{"compound": "baddeleyite-type HfO2", "system": "Al–N defect pair (Al_Hf–N_O), charge -1, spin 1/2, on the O site with 3 Hf at a mean 2.08 Å, about C1 symmetry, nucleus: Hf with 6 O at 2.03 to 2.28 Å and 1 N at 2.17 Å, 2.17 Å from the atom with the most spin", "method": "HSE06 hybrid DFT", "remark": "this charge is never the stable one; the isotropic part lacks core polarization", "A_iso(¹⁷⁷Hf) [MHz]": -27.3, "¹⁷⁷Hf dipolar HFC A_dip (A∥ = A_iso + 2A_dip) [MHz]": 1.14}